First-principles data

O/TiN(111) (1 ML in bulk-continuation N sites, 1/3 of the O present as OH), F atom (bonded to C; one of 6 alike) of intact adsorbed hexafluoroacetylacetone (enol), θ = 1.08 nm⁻² by RPBE ΔSCF on r²SCAN+rVV10 geometries (remark: not checked against measurements; an idealized termination; a bond of the surface opens) => core-level F 1s binding-energy shift (relative to F bonded to C in gaseous Hhfac, a mean over 6 such atoms, after adding the adsorbate-free surface's work function) -3.06 eV